Compound	System	Theory	Remark	Result
InGaZnO4 (amorphous)	Ga atom (bonded to 4 O; 3.04 Å from the defect) at interstitial H (charge -1; as a hydroxyl; nearest metals Ga at 2.2 Å, Zn at 2.4 Å, Ga at 2.4 Å, In at 2.9 Å and Ga at 3.0 Å)	HSE06 on r2SCAN geometries	such values missed their lab check; a learned potential made the glass; metals trap two of the electrons, and in HSE06 such forms are almost never as stable as charge +1; includes a lasting rearrangement of the glass	NQCC C_Q for Ga-71 -11.7 MHz
amorphous In-Ga-Zn oxide (In:Ga:Zn = 3:2:1)	Ga atom (bonded to 4 O; 3.15 Å from the defect) at interstitial H (charge +1; as a hydroxyl; nearest metals Ga at 2.4 Å, Ga at 2.7 Å, In at 2.8 Å, Ga at 3.1 Å and Ga at 3.4 Å)	LAK on r2SCAN geometries	such values missed their lab check; a learned potential made the glass	NQCC C_Q for Ga-71 12.2 MHz
amorphous gallium zinc oxide with an atomic Ga:Zn ratio of 1:2	Ga atom (with a share of the trapped electrons; neighbours O at 1.91, 1.98, 2.05 and 2.27 Å; nearest metal Ga at 2.56 Å; 1.57 Å from the defect) at an O vacancy (charge 0; the missing O was bonded to 2 Ga and 1 Zn; nearest metals Ga at 1.6 Å, Ga at 1.6 Å, Zn at 2.9 Å, Zn at 3.4 Å and Zn at 3.4 Å)	LAK on r2SCAN geometries	such values missed their lab check; a learned potential made the glass; includes a lasting rearrangement of the glass	NQCC C_Q for Ga-71 -22.7 MHz; EFG tensor asymmetry 0.72
amorphous indium gallium oxide with an atomic In:Ga ratio of 1:5	Ga atom (bonded to 4 O; 3.80 Å from the defect) at an O vacancy holding one H (charge +1; as H on metal; the missing O was bonded to 3 Ga; nearest metals Ga at 1.9 Å, Ga at 2.1 Å, Ga at 2.3 Å, In at 3.0 Å and Ga at 3.4 Å)	LAK on r2SCAN geometries	such values missed their lab check; a learned potential made the glass	NQCC C_Q for Ga-71 -21.9 MHz
Ga2O3 (amorphous)	Ga atom (bonded to 5 O; 3.44 Å from the defect) at interstitial H (charge -1; as H on metal; nearest metals Ga at 1.5 Å, Ga at 1.9 Å, Ga at 2.9 Å, Ga at 3.2 Å and Ga at 3.3 Å)	LAK on r2SCAN geometries	such values missed their lab check; a learned potential made the glass; usually not the lowest form at this charge	NQCC C_Q for Ga-71 10.6 MHz
amorphous gallium zinc oxide with an atomic Ga:Zn ratio of 5:1	Ga atom (bonded to 5 O; 3.19 Å from the defect) at an O vacancy holding two H (charge +2; as one H on metal and a hydroxyl; the missing O was bonded to 2 Ga and 2 Zn; nearest metals Ga at 1.8 Å, Zn at 2.2 Å, Ga at 2.3 Å, Zn at 2.5 Å and Ga at 3.2 Å)	r2SCAN	such values missed their lab check; a learned potential made the glass	NQCC C_Q for Ga-71 -19.2 MHz; EFG tensor asymmetry 0.65
amorphous InGaZnO_x (In/Ga/Zn molar ratio 2/2/1)	Ga atom (with a share of the trapped electrons; neighbours O at 1.92, 1.95 and 2.05 Å; nearest metal In at 2.72 Å; 3.22 Å from the defect) at interstitial H (charge -1; as a hydroxyl; nearest metals Zn at 2.6 Å, In at 2.7 Å, In at 2.8 Å, In at 3.0 Å and Ga at 3.2 Å)	LAK on r2SCAN geometries	such values missed their lab check; a learned potential made the glass; metals trap two of the electrons, and in HSE06 such forms are almost never as stable as charge +1; includes a lasting rearrangement of the glass	NQCC C_Q for Ga-71 -35.3 MHz; EFG tensor asymmetry 0.36
amorphous InGaZnO_x (In/Ga/Zn molar ratio 1/3/2)	Ga atom (bonded to 4 O; 3.42 Å from the defect) at an O vacancy (charge +2; the missing O was bonded to 3 Ga; nearest metals Ga at 1.7 Å, Ga at 1.9 Å, Zn at 3.1 Å, Zn at 3.3 Å and Ga at 3.4 Å)	LAK on r2SCAN geometries	such values missed their lab check; a learned potential made the glass; includes a lasting rearrangement of the glass	NQCC C_Q for Ga-71 -10.6 MHz
amorphous In-Ga-Zn oxide (In:Ga:Zn = 1:1:4)	Ga atom (with a share of the trapped electrons; neighbours O at 1.88, 1.92 and 2.00 Å; nearest metal In at 2.82 Å; 1.39 Å from the defect) at an O vacancy (charge 0; the missing O was bonded to 1 In, 1 Ga and 1 Zn; nearest metals Ga at 1.4 Å, In at 1.8 Å, Zn at 2.5 Å, In at 3.5 Å and In at 3.5 Å)	r2SCAN	such values missed their lab check; a learned potential made the glass	NQCC C_Q for Ga-71 21.0 MHz; EFG tensor asymmetry 0.39
amorphous In-Ga-Zn oxide (In:Ga:Zn = 2:1:2)	Ga atom (bonded to 5 O; 3.86 Å from the defect) at interstitial H (charge -1; as a hydroxyl; nearest metals Zn at 2.3 Å, In at 2.5 Å, Zn at 2.5 Å, In at 2.6 Å and Ga at 2.7 Å)	LAK on r2SCAN geometries	such values missed their lab check; a learned potential made the glass; it may ionize in a larger cell; metals trap two of the electrons, and in HSE06 such forms are almost never as stable as charge +1; includes a lasting rearrangement of the glass	NQCC C_Q for Ga-71 -20.4 MHz
amorphous InGaZnO_x (In/Ga/Zn molar ratio 4/2/3)	Ga atom (bonded to 4 O; to 5 O without the defect; 2.31 Å from the defect) at an O vacancy (charge +2; the missing O was bonded to 2 In, 1 Ga and 1 Zn; nearest metals Zn at 2.0 Å, In at 2.2 Å, Ga at 2.3 Å, In at 2.6 Å and Zn at 3.1 Å)	HSE06 on r2SCAN geometries	such values missed their lab check; a learned potential made the glass	NQCC C_Q for Ga-71 -13.9 MHz
amorphous In-Ga-Zn oxide (In:Ga:Zn = 1:2:1)	Ga atom (bonded to 4 O at 1.86 to 1.87 Å), defect-free, quenched sample 4	r2SCAN	such values missed their lab check; a learned potential made the glass	NQCC C_Q for Ga-71 -4.9 MHz; EFG tensor asymmetry 0.28
amorphous indium gallium oxide with an atomic In:Ga ratio of 1:1	Ga atom (bonded to 4 O at 1.81 to 1.88 Å), defect-free, melt-quenched sample 3	r2SCAN	such values missed their lab check; a learned potential made the glass	NQCC C_Q for Ga-71 10.0 MHz; EFG tensor asymmetry 0.86
amorphous InGaZnO_x (In/Ga/Zn molar ratio 1/1/2)	Ga atom (bonded to 4 O; 3.43 Å from the defect) at an O vacancy (charge +2; the missing O was bonded to 1 In and 2 Ga; nearest metals In at 2.2 Å, Ga at 3.0 Å, Ga at 3.0 Å, Zn at 3.1 Å and Ga at 3.4 Å)	r2SCAN	such values missed their lab check; a learned potential made the glass	NQCC C_Q for Ga-71 21.2 MHz; EFG tensor asymmetry 0.18
amorphous gallium zinc oxide with an atomic Ga:Zn ratio of 1:5	Ga atom (bonded to 4 O at 1.78 to 1.96 Å), defect-free, melt-quenched sample 1	r2SCAN with semicore states	such values missed their lab check; a learned potential made the glass	NQCC C_Q for Ga-71 30.6 MHz
amorphous Ga-Zn oxide (Ga:Zn = 1:1)	Ga atom (bonded to 4 O; 3.80 Å from the defect) at interstitial H (charge +1; as a hydroxyl; nearest metals Ga at 2.4 Å, Ga at 2.4 Å, Ga at 2.9 Å, Ga at 3.1 Å and Ga at 3.7 Å)	r2SCAN	such values missed their lab check; a learned potential made the glass	NQCC C_Q for Ga-71 12.0 MHz; EFG tensor asymmetry 0.58
amorphous InGaZnO_x (In/Ga/Zn molar ratio 2/1/1)	Ga atom (bonded to 4 O; 3.61 Å from the defect) at an O vacancy holding one H (charge -1; as H on metal; the missing O was bonded to 2 In and 2 Zn; nearest metals Zn at 1.5 Å, In at 2.1 Å, In at 2.2 Å, Zn at 2.4 Å and In at 3.4 Å)	r2SCAN	such values missed their lab check; a learned potential made the glass; it may ionize in a larger cell; metals trap two of the electrons, and in HSE06 such forms are almost never as stable as charge +1	NQCC C_Q for Ga-71 16.7 MHz; EFG tensor asymmetry 0.12
amorphous indium gallium oxide with an atomic In:Ga ratio of 3:1	Ga atom (neighbours O at 1.84, 1.95, 1.96 and 1.98 Å; H at 1.76 Å; nearest metal In at 2.95 Å; 1.76 Å from the defect) at an O vacancy holding one H (charge +1; as H on metal; the missing O was bonded to 1 In and 2 Ga; nearest metals Ga at 2.1 Å, In at 2.3 Å, Ga at 2.7 Å, Ga at 3.3 Å and In at 3.5 Å)	HSE06 on r2SCAN geometries	such values missed their lab check; a learned potential made the glass	NQCC C_Q for Ga-71 11.8 MHz; EFG tensor asymmetry 0.35
amorphous InGaZnO_x (In/Ga/Zn molar ratio 3/1/2)	Ga atom (bonded to 4 O at 1.83 to 1.91 Å), defect-free, melt-quenched sample 5	HSE06 on r2SCAN geometries	such values missed their lab check; a learned potential made the glass	NQCC C_Q for Ga-71 -14.0 MHz
amorphous InGaZnO_x (In/Ga/Zn molar ratio 2/3/1)	Ga atom (bonded to 4 O; 2.77 Å from the defect) at interstitial H (charge +1; as a hydroxyl; nearest metals Ga at 2.4 Å, Ga at 2.5 Å, Ga at 2.8 Å, Ga at 2.8 Å and In at 3.2 Å)	HSE06 on r2SCAN geometries	such values missed their lab check; a learned potential made the glass	NQCC C_Q for Ga-71 10.6 MHz
amorphous InGaZnO_x (In/Ga/Zn molar ratio 1/4/1)	Ga atom (bonded to 4 O; 3.77 Å from the defect) (the higher in coupling of 2 such) at an O vacancy holding one H (charge -1; as H on metal; the missing O was bonded to 1 In and 2 Ga; nearest metals Ga at 1.4 Å, In at 1.9 Å, Ga at 2.1 Å, In at 3.4 Å and Ga at 3.5 Å)	r2SCAN	such values missed their lab check; a learned potential made the glass; metals trap two of the electrons, and in HSE06 such forms are almost never as stable as charge +1	NQCC C_Q for Ga-71 26.0 MHz; EFG tensor asymmetry 0.34
amorphous In-Ga-Zn oxide (In:Ga:Zn = 1:3:6)	Ga atom (bonded to 4 O at 1.81 to 1.87 Å), defect-free, quenched sample 4	r2SCAN	such values missed their lab check; a learned potential made the glass	NQCC C_Q for Ga-71 6.5 MHz; EFG tensor asymmetry 0.42